Computed values

PBEsol run on N4Si2Zr (Pm, #6) finished: average distance from Zr to its 4 nearest neighbors = 2.019 Å
PBEsol run on N2OZr2 (Cm, #8) finished: average distance from Zr to its 4 nearest neighbors = 2.141 Å
PBE run on O8Si2TiZr (P1, #1) finished: average distance from Zr to its 4 nearest neighbors = 1.948 Å